Simulation summary

* InGa2AlAs4 [Pmm2], neutral As-on-In antisite, 32-atom cell, from the pure elements: HSE06 (remark: doubtful: it includes the strain energy of another functional's geometry) E_f 2.10 eV
* ZrV2O7 [Pa-3], H substituting for O (next to 1 V), 1 in 28: HSE06 lattice parameter along the a axis 8.884 angstrom, average distance from the dopant site to its nearest neighbor 1.678 angstrom, relative change in volume per atom -0.167 %
* Ti3VTe6 [R-3], Zr substituting for Ti (6-fold site), 1 in 12: HSE06 (remark: doubtful) total spin moment ms of the cell 4.005 μB, maximum site-projected spin moment 2.393 μB
* RbTlS [No. 156], (11-20) facet, film thickness 6.4 Å: HSE06 calculated smallest valence-to-conduction band gap at the same k-point 2.254 eV
* Rh4Pt5Zn [No. 123]: WC density of electronic states g(E) within roughly 0.2 eV on either side of the Fermi level 1.486 states/eV per atom
* La4AsN3 [No. 221]: MACE-MPA-0 (machine-learned potential) K0 96 GPa
* Hf2ZrSnSe8 [No. 156]: HSE06+D3(BJ) calculated largest energy gap near the Fermi level 0.719 eV, calculated energy gap between occupied and unoccupied states 0.719 eV
* Ta2MoO6 [No. 136], (001) facet, film thickness 4.3 Å: vdW-DF-cx vacuum work function 3.36 eV
* ordered Hf2BiSb0.5P0.5 [No. 164]: AM05 formation enthalpy -0.55 eV/atom
* CoOsF6 [R-3], Au substituting for Co, 1 in 4: PBEsol maximum site-projected spin moment 2.551 μB
* SrLa2Sn2 [No. 127]: MACE-MPA-0 (machine-learned potential) (remark: without LO-TO splitting) highest Γ-point phonon frequency 130 1/cm
* YSi2 [P6/mmm], Na substituting for Si, 2.78% Na: HSE03 density of electronic states g(E) within roughly 0.4 eV on either side of the Fermi level 0.462 states/eV per atom
* Ta3Cr8Ga [No. 156]: r²SCAN-L density of electronic states g(E) within roughly 0.4 eV on either side of the Fermi level 0.805 states/eV per atom
* MnPdCu4 [No. 216], Mn_{Pd}^0 center, 24 atoms per supercell: HISS density of electronic states g(E) within roughly 0.4 eV on either side of the Fermi level 0.271 states/eV per atom, spin polarization P close to the Fermi level -11.68 %, total spin moment ms of the cell 23.36 μB, maximum site-projected spin moment 4.588 μB
* NaCl-type NpTe, I_{Te} center, on 1 of 16 sublattice sites: HISS total spin moment ms of the cell 72.68 μB, maximum site-projected spin moment 4.147 μB
* AgCo4MnSe8 [F-43m]: sX-LDA maximum site-projected spin moment 4.553 μB